Calculated properties

With CCSD(T)//ωB97X-D3(BJ), we obtain for the bimolecular metathesis of gaseous SiH(CH3)2(N(CH3)2) and Al(CH3)3 to gaseous Si(CH3)3(N(CH3)2) and AlH(CH3)2 (remark: not checked against measurements) a reaction enthalpy ΔH_r (298 K) of -3.3 kJ mol⁻¹.
With ωB97M-V//ωB97X-D3(BJ), we obtain for the vapor-phase protolysis MoO2F2 + HN(CH3)2 -> MoO2(N(CH3)2)F + HF (remark: this method missed its lab check on transition metals' reaction enthalpies) a reaction enthalpy ΔH_r (298 K) of 18.0 kJ mol⁻¹, a Gibbs free energy of reaction at 100 °C and 1 bar of 25.9 kJ mol⁻¹, a Gibbs free energy of reaction at 200 °C and 1 bar of 28.2 kJ mol⁻¹, a Gibbs free energy of reaction at 300 °C and 1 bar of 30.2 kJ mol⁻¹ and a Gibbs free energy of reaction at 400 °C and 1 bar of 32.2 kJ mol⁻¹.
Calculations on the gas-phase protolysis SiCl(CH3)(OH)2 + H2O → SiCl(OH)3 + CH4 with r2SCAN-D4//ωB97X-D3(BJ) yield a reaction enthalpy ΔH_r (298 K) of -107.1 kJ mol⁻¹.
With PW6B95-D3(BJ)//ωB97X-D3(BJ) (ωB97X-V for some structures), we obtain for Ni(dmap)2 + CH3 → Ni(CH3N(CH2)CH2CH(CH3)O)(dmap) + CH4 in the gas phase (dmap: 1-dimethylamino-2-propoxide) (remark: the same calculation in ωB97M-V missed its lab check on transition metals' reaction enthalpies; spin-contaminated) a reaction enthalpy ΔH_r (298 K) of -75.0 kJ mol⁻¹.
Calculations on the gas-phase ligand exchange TaH2(CH3O)3 + SiH4 → TaH3(CH3O)2 + SiH3OCH3 with CCSD(T)//ωB97X-D3(BJ) (remark: not checked against measurements) yield a reaction enthalpy ΔH_r (298 K) of 59.5 kJ mol⁻¹.
With CCSD(T)//PBE0-D3(BJ), we obtain for the gas-phase reaction CH2CHNCCH2 → CH2CNH + C2H2 (remark: not checked against measurements) a heat of reaction, ΔH, at 298 K of 136.2 kJ mol⁻¹.